Computed values

crystal; symmetry; system; theory; remark; result
CaLaNi2Si4; Amm2; biaxially strained by +1% in the (100) plane; r2SCAN; -; lowest optical-branch frequency at the BZ center (negative for an imaginary mode) 107.8 cm⁻¹
In5Ga2P5As2; R3m; +1.5% biaxial (0001) strain at constant perpendicular cell length; HSE06; -; lowest optical-branch frequency at the BZ center (negative for an imaginary mode) 32.16 cm⁻¹
Ti2InP; P63/mmc; -; r2SCAN; -; lowest optical-branch frequency at the BZ center (negative for an imaginary mode) 65.68 cm⁻¹
TiNbNi; Fmmm; -; SevenNet-l3i5 (machine-learned potential); -; lowest optical-branch frequency at the BZ center (negative for an imaginary mode) 94.79 cm⁻¹
Rb2NaAuO; P4/mmm; -; SevenNet-l3i5+D3(BJ) (machine-learned potential); -; lowest optical-branch frequency at the BZ center (negative for an imaginary mode) 32.49 cm⁻¹
Cd5HgSe4Te2; P3m1; +4.5% [11-20] uniaxial strain; PBEsol; -; lowest optical-branch frequency at the BZ center (negative for an imaginary mode) 16.93 cm⁻¹
Cu2SnTe3; Imm2; 1.5 GPa; PBEsol; -; lowest optical-branch frequency at the BZ center (negative for an imaginary mode) 42.76 cm⁻¹
BiSF; P63mc; -; r2SCAN; -; "lowest optical-branch frequency at the BZ center (negative for an imaginary mode) 28.12 cm⁻¹; average high-frequency dielectric constant 6.570; long-wavelength refractive index n∞ averaged over polarisation directions 2.563; refractive index difference ne − no -0.079"
Hg3AsClI2; Pm; -; r2SCAN; -; lowest optical-branch frequency at the BZ center (negative for an imaginary mode) 21.05 cm⁻¹
BeZnPbTe3; Cc; -; HSE06; -; lowest optical-branch frequency at the BZ center (negative for an imaginary mode) 29.75 cm⁻¹
cinnabar-type HgO; -; biaxially strained by +3% in the (11-20) plane; BLYP+D3(BJ); -; lowest optical-branch frequency at the BZ center (negative for an imaginary mode) 33.27 cm⁻¹
Pd2B; C2/m; in the unit cell of Ni2B; PBEsol; -; lowest optical-branch frequency at the BZ center (negative for an imaginary mode) 232.5 cm⁻¹
PdCuIn4; I422; -; PET-OMat-S (machine-learned potential); -; lowest optical-branch frequency at the BZ center (negative for an imaginary mode) 62.53 cm⁻¹
Ga7PAs6; I-4m2; -; PBEsol; -; lowest optical-branch frequency at the BZ center (negative for an imaginary mode) 48.16 cm⁻¹
Ag2GaAlO4; Pnnm; -; r2SCAN; -; lowest optical-branch frequency at the BZ center (negative for an imaginary mode) 38.77 cm⁻¹
Ca2HfZrSbP3; Pm; biaxially strained by +1% in the (001) plane; PBEsol; -; lowest optical-branch frequency at the BZ center (negative for an imaginary mode) 82.43 cm⁻¹
NS; P21/c; 1.5 GPa; PBEsol+D4; doubtful: a label or description may not fit the structure that was computed; lowest optical-branch frequency at the BZ center (negative for an imaginary mode) 104.2 cm⁻¹
SrAg2SiSSe3; P1; -; MACE-MPA-0 (machine-learned potential); -; lowest optical-branch frequency at the BZ center (negative for an imaginary mode) 28.28 cm⁻¹
ScSeF; P63/mmc; -; AM05; -; lowest optical-branch frequency at the BZ center (negative for an imaginary mode) 95.98 cm⁻¹
L10 MnAl; -; -; r2SCAN; -; lowest optical-branch frequency at the BZ center (negative for an imaginary mode) 282.8 cm⁻¹
SrAuIn2Ge; I4mm; -; PET-MAD-S 1.6 (machine-learned potential); -; lowest optical-branch frequency at the BZ center (negative for an imaginary mode) 55.06 cm⁻¹
LaSc2NO2; P-3m1; -; HSE06; -; lowest optical-branch frequency at the BZ center (negative for an imaginary mode) 126.9 cm⁻¹
α-N; Pa-3; at 4.5 GPa; rVV10; doubtful: two programs disagree under rVV10; lowest optical-branch frequency at the BZ center (negative for an imaginary mode) 37.98 cm⁻¹
Ba2SrCaCd; P4/mmm; -; PBEsol; -; lowest optical-branch frequency at the BZ center (negative for an imaginary mode) 13.70 cm⁻¹
BaSr2SnN; P4/mmm; -; MACE-MPA-0 (machine-learned potential); -; lowest optical-branch frequency at the BZ center (negative for an imaginary mode) 25.66 cm⁻¹
VMnZn; I4mm; -; MACE-MPA-0 (machine-learned potential); -; lowest optical-branch frequency at the BZ center (negative for an imaginary mode) 142.2 cm⁻¹
ScZrRuIr; F-43m; -; PBEsol; -; "lowest optical-branch frequency at the BZ center (negative for an imaginary mode) 163.0 cm⁻¹; electron-phonon coupling constant λ 0.162; electron MFP at 300 K 25.62 nm"
HfZrCN; P4/mmm; -; LDA; -; lowest optical-branch frequency at the BZ center (negative for an imaginary mode) 190.6 cm⁻¹
Na2GeMoN4; I-4; +0.8% uniaxial strain along [001]; r2SCAN; -; "lowest optical-branch frequency at the BZ center (negative for an imaginary mode) 130.6 cm⁻¹; average high-frequency dielectric constant 5.206; long-wavelength refractive index n∞ averaged over polarisation directions 2.282; refractive index difference ne − no 0.037"
Mg2Sc2Ni; I4/mmm; biaxially strained by +2% in the (001) plane; PBEsol; -; lowest optical-branch frequency at the BZ center (negative for an imaginary mode) 112.3 cm⁻¹
K2NiF4-type Ba2SnO4; -; -; PBEsol; -; "lowest optical-branch frequency at the BZ center (negative for an imaginary mode) 86.73 cm⁻¹; average high-frequency dielectric constant 4.399; long-wavelength refractive index n∞ averaged over polarisation directions 2.097; refractive index difference ne − no 0.037"
MoNb2W3; P4/mmm; -; PBEsol; -; lowest optical-branch frequency at the BZ center (negative for an imaginary mode) 90.08 cm⁻¹